1. Ni2CuSn intermetallic (#119): PET-OMat-S (machine-learned potential) enthalpy of formation -0.1 eV per atom
2. tantalum vanadium nitride TaVN2 (#51): mBEEF (remark: doubtful: it includes the strain energy of another functional's geometry) enthalpy of formation -1.0 eV per atom
3. cesium aluminum molybdate (#164): r²SCAN enthalpy of formation -2.5 eV per atom
4. Ru2InSn intermetallic (#123): HSE enthalpy of formation -0.2 eV per atom